compound & symmetry & case & method & remark & result \\
\hline
Bi2TaNbSe8 & - & sheet & LDA & - & mean distance to the closest neighbouring atom 2.603 Å; separation of the outermost nuclei along the surface normal 3.194 Å; lattice parameter a 7.358 Å; b-axis lattice constant 13.73 Å; mean nearest-neighbour (NN) distance of tantalum for a coordination number of 6 2.566 Å; mean nearest-neighbour (NN) distance of niobium for a coordination number of 6 2.582 Å \\
PtSi$_2$Ti & Pmn2$_1$ & (100) slab, 8.1 Å thick & PBE & - & mean distance to the closest neighbouring atom 2.514 Å; film thickness (nucleus to nucleus) 6.280 Å; closest atom–atom distance 2.464 Å \\
V4GaS8 & F-43m & (001) surface, 4.8 Å film & PBEsol & - & mean distance to the closest neighbouring atom 2.267 Å; film thickness (nucleus to nucleus) 2.794 Å; closest atom–atom distance 2.239 Å \\
BaFe$_2$S$_4$ & I4/m & (100) slab, 7.3 Å thick & LDA & doubtful & mean distance to the closest neighbouring atom 2.219 Å; film thickness (nucleus to nucleus) 6.703 Å; closest atom–atom distance 2.064 Å \\
IrPd & R$\bar{3}$m & (11$\bar{2}$0) slab, 8.2 Å thick & PBEsol & - & mean distance to the closest neighbouring atom 2.613 Å; film thickness (nucleus to nucleus) 6.866 Å; closest atom–atom distance 2.530 Å \\
rock-salt MgS & Fm-3m & (001) surface, 15.5 Å film & r²SCAN & - & mean distance to the closest neighbouring atom 2.564 Å; film thickness (nucleus to nucleus) 13.14 Å; closest atom–atom distance 2.500 Å \\
Cr3B4 & Immm & (100) surface, 5.8 Å film & PBEsol & doubtful & mean distance to the closest neighbouring atom 1.888 Å; film thickness (nucleus to nucleus) 4.587 Å; closest atom–atom distance 1.712 Å \\
rutile-type ruthenia & - & (001) slab, 9.3 Å thick & PBEsol & - & mean distance to the closest neighbouring atom 1.887 Å; film thickness (nucleus to nucleus) 7.583 Å; closest atom–atom distance 1.821 Å \\
LaPd2Ge2 & I4/mmm & (100) surface, 8.7 Å film & PBEsol & - & mean distance to the closest neighbouring atom 2.599 Å; film thickness (nucleus to nucleus) 6.841 Å; closest atom–atom distance 2.462 Å \\
zinc-blende GaSb & F-43m & (110) surface, 13.0 Å film & r²SCAN & - & mean distance to the closest neighbouring atom 2.645 Å; film thickness (nucleus to nucleus) 11.40 Å; closest atom–atom distance 2.629 Å \\
TiS & P-6m2 & (11-20) surface, 9.8 Å film & PBE & - & mean distance to the closest neighbouring atom 2.440 Å; film thickness (nucleus to nucleus) 8.552 Å; closest atom–atom distance 2.400 Å \\
fluorite-type CoSi2 & Fm-3m & (111) surface, 12.2 Å film & LDA & - & mean distance to the closest neighbouring atom 2.271 Å; film thickness (nucleus to nucleus) 10.42 Å; closest atom–atom distance 2.256 Å \\
sinoite (disilicon dinitride oxide) & - & (110) slab, 14.2 Å thick & r²SCAN & - & mean distance to the closest neighbouring atom 1.652 Å; film thickness (nucleus to nucleus) 12.48 Å; closest atom–atom distance 1.596 Å \\
CoO$_2$Pt delafossite & - & (11$\bar{2}$0) slab, 5.6 Å thick & PBEsol & - & mean distance to the closest neighbouring atom 1.879 Å; film thickness (nucleus to nucleus) 4.248 Å; closest atom–atom distance 1.825 Å \\
ordered GeS$_{0.5}$Te$_{0.5}$ & Cm & (010) slab, 17.9 Å thick & PBEsol & - & mean distance to the closest neighbouring atom 2.542 Å; film thickness (nucleus to nucleus) 16.20 Å; closest atom–atom distance 2.365 Å \\
CoPRe & Pnma & (010) slab, 7.6 Å thick & PBE & - & mean distance to the closest neighbouring atom 2.251 Å; film thickness (nucleus to nucleus) 5.875 Å; closest atom–atom distance 2.183 Å \\
Bi$_2$Ca$_4$O & I4/mmm & (100) slab, 4.7 Å thick & PBEsol & - & mean distance to the closest neighbouring atom 2.635 Å; film thickness (nucleus to nucleus) 3.367 Å; closest atom–atom distance 2.348 Å \\
OPYZn & R$\bar{3}$m & (11$\bar{2}$0) slab, 3.8 Å thick & PBEsol & - & mean distance to the closest neighbouring atom 2.209 Å; film thickness (nucleus to nucleus) 2.329 Å; closest atom–atom distance 2.097 Å \\
iridium palladium nickel silicide (IrPd$_{2}$NiSi$_{2}$) & P3m1 & (11$\bar{2}$0)-oriented surface, film thickness 7.9 Å & PBEsol & - & mean distance to the closest neighbouring atom 2.364 Å; film thickness (nucleus to nucleus) 6.176 Å; closest atom–atom distance 2.322 Å \\
Bi$_2$Ca & Cmcm & (001) slab, 4.5 Å thick & r²SCAN & - & mean distance to the closest neighbouring atom 3.077 Å; film thickness (nucleus to nucleus) 2.755 Å; closest atom–atom distance 2.950 Å \\
ordered FeS$_{0.5}$Se$_{0.5}$ & P4mm & freestanding sheet, 3L & PBE+D3(BJ) & doubtful & mean distance to the closest neighbouring atom 2.188 Å; separation of the outermost nuclei along the surface normal 12.84 Å; average layer-to-layer distance 5.119 Å \\
PbSnSeTe & R3m & (11-20) surface, 8.7 Å film & PBEsol & - & mean distance to the closest neighbouring atom 2.843 Å; film thickness (nucleus to nucleus) 6.766 Å; closest atom–atom distance 2.755 Å \\
SSeSn & P3m1 & freestanding sheet, 2L & PBE+D3(BJ) & - & mean distance to the closest neighbouring atom 2.638 Å; separation of the outermost nuclei along the surface normal 8.955 Å; average layer-to-layer distance 5.827 Å \\
NbSiAs & - & (100) film, about 10 Å thick, with Ge for the outermost As & PBEsol & - & mean distance to the closest neighbouring atom 2.566 Å; separation of the outermost nuclei along the surface normal 8.720 Å; nearest-neighbor distance between a substituted site and the rest of the film 2.667 Å \\
6R-plumbous iodide & R$\bar{3}$m & freestanding sheet, 3L & PBE+D3(BJ) & - & mean distance to the closest neighbouring atom 3.241 Å; separation of the outermost nuclei along the surface normal 17.91 Å; average layer-to-layer distance 7.057 Å \\
MoSi2-type AlAu$_2$ & - & (110) slab, 9.4 Å thick & LDA & - & mean distance to the closest neighbouring atom 2.711 Å; film thickness (nucleus to nucleus) 7.108 Å; closest atom–atom distance 2.708 Å \\
zirconium silicon telluride (ZrSiTe) & P4/nmm & (100) slab, 20.4 Å thick & PBEsol & - & mean distance to the closest neighbouring atom 2.743 Å; film thickness (nucleus to nucleus) 18.94 Å; closest atom–atom distance 2.491 Å \\
AlAsIn$_2$P$_2$ & Cm & (010) slab, 10.3 Å thick & r²SCAN & - & mean distance to the closest neighbouring atom 2.431 Å; film thickness (nucleus to nucleus) 8.915 Å; closest atom–atom distance 2.311 Å \\
Al$_2$AsInSb$_2$ & P3m1 & (11$\bar{2}$0) slab, 6.6 Å thick & PBE & - & mean distance to the closest neighbouring atom 2.630 Å; film thickness (nucleus to nucleus) 5.314 Å; closest atom–atom distance 2.485 Å \\
ordered Sn$_{0.5}$Ge$_{0.5}$Te & Cm & (010) slab, 8.6 Å thick & PBEsol & - & mean distance to the closest neighbouring atom 2.821 Å; film thickness (nucleus to nucleus) 6.649 Å; closest atom–atom distance 2.766 Å \\
wurtzite magnesium monoxide & P6$_3$mc & (11$\bar{2}$0) slab, 9.9 Å thick & r²SCAN & - & mean distance to the closest neighbouring atom 1.934 Å; film thickness (nucleus to nucleus) 8.163 Å; closest atom–atom distance 1.896 Å \\
C$_6$Ti$_5$W & C2/m & (100) slab, 12.8 Å thick & LDA & - & mean distance to the closest neighbouring atom 2.083 Å; film thickness (nucleus to nucleus) 10.69 Å; closest atom–atom distance 2.037 Å \\